compound & space group & case & theory & remark & result \\
\hline
VPd$_{2}$NiGe$_{2}$ & P2$_{1}$/m & - & PBEsol+DMFT & - & max. long-lived d moment (PM state) 0.446 μB; largest instantaneous d-shell magnetic moment 1.947 μB; m*/m$_{band}$ 1.349 \\
CrTa$_{2}$NbC$_{4}$ & R3m & Sn$_{\mathrm{Nb}}$ defect, 1 in 4 & PBEsol+DMFT & - & max. long-lived d moment (PM state) 1.639 μB; largest instantaneous d-shell magnetic moment 2.409 μB \\
rock-salt CrN & Fm$\bar{3}$m & (001) slab, 4.1 Å film & PBEsol+DMFT & not the ground state & max. long-lived d moment (PM state) 1.400 μB; largest instantaneous d-shell magnetic moment 2.271 μB; m*/m$_{band}$ 3.370 \\
monoclinic MoTe$_{2}$ & - & - & PBEsol+DMFT & - & max. long-lived d moment (PM state) 0.090 μB; largest instantaneous d-shell magnetic moment 1.755 μB; m*/m$_{band}$ 1.065 \\
Co4NiSi5 & P4/m & - & PBEsol+DMFT & - & max. long-lived d moment (PM state) 0.151 μB; largest instantaneous d-shell magnetic moment 1.304 μB \\
Fe$_{7}$Ga & I4/mmm & - & PBEsol+DMFT & - & max. long-lived d moment (PM state) 2.334 μB; largest instantaneous d-shell magnetic moment 2.622 μB \\
C15b HfNi$_{5}$ & - & - & PBEsol+DMFT & - & max. long-lived d moment (PM state) 0.368 μB; largest instantaneous d-shell magnetic moment 1.036 μB; m*/m$_{band}$ 1.804 \\
VMoO$_{5}$ & P4/n & - & PBEsol+DMFT & - & max. long-lived d moment (PM state) 0.798 μB; largest instantaneous d-shell magnetic moment 1.590 μB \\